Computed values

DFT-HSE06 gives C40 tungsten disilicide a calculated width of the largest electronic gap close to E<sub>F</sub> of 0.468 eV and a calculated occupied-unoccupied gap of 0.468 eV. In experiments on WSi2 (hexagonal, P6222), the band gap is 0.4 eV (film, from temperature dependence of resistivity, resistivity versus temperature).
PBE0 gives an aluminum-on-copper substitution (Al<sub>Cu</sub>) in Cu1 H2 O6 Se2 [P2<sub>1</sub>/c, monoclinic] (site fraction 1/4) (remark: not the ground state; doubtful) a calculated width of the largest electronic gap close to E<sub>F</sub> of 2.338 eV.
DFT-HSE06 gives an iridium-on-zinc substitution (Ir<sub>Zn</sub>) in ilmenite-type zinc metatitanate (site fraction 1/14) a calculated width of the largest electronic gap close to E<sub>F</sub> of 2.675 eV, a calculated occupied-unoccupied gap of 0.000 eV, a total magnetic moment per cell of 1 μ_B and a maximum local spin moment of 0.132 μ_B. Experimentally, undoped ZnTiO3 (R-3) has a band gap of 3.06 eV.
GW (G₀W₀@r²SCAN) gives Cu substituting for Hg in HgO [P3221] (1 in 12) a calculated width of the largest electronic gap close to E<sub>F</sub> of 2.198 eV and a calculated occupied-unoccupied gap of 2.198 eV. Experiment gives undoped HgO (Pnma) a band gap of 2.2 eV.
PBEsol+D3 predicts that 3C-silicon carbide has a calculated width of the largest electronic gap close to E<sub>F</sub> of 1.226 eV and a calculated occupied-unoccupied gap of 1.226 eV. As measured, it has a band gap of 2.2 eV (β (cubic, diamond-type)).
rSCAN predicts that O5 Sn1 W1 [C2, monoclinic] has a calculated width of the largest electronic gap close to E<sub>F</sub> of 2.577 eV and a calculated occupied-unoccupied gap of 2.577 eV.
MN12-SX gives Cd5 S3 Se3 Zn1 [Cm, monoclinic] a calculated width of the largest electronic gap close to E<sub>F</sub> of 1.735 eV and a calculated occupied-unoccupied gap of 1.735 eV.
B1WC gives ordered In<sub>0.5</sub>Al<sub>0.5</sub>Se [Cc, monoclinic] a calculated width of the largest electronic gap close to E<sub>F</sub> of 1.292 eV and a calculated occupied-unoccupied gap of 1.292 eV.